Calculations on Hf0.5Zr0.5O2 + 6.25 at.% Ge (cation basis), orthorhombic Pbca, antipolar (-3% biaxial strain relative to the polar phase's (111) plane, lowest-energy orientation for this phase, one Hf15Zr15Ge2O64 SQS cell) with r2SCAN+rVV10 yield a volume per cation site of 32.03 Å³ and a mean in-plane stress (positive if tensile) of -10.5 GPa.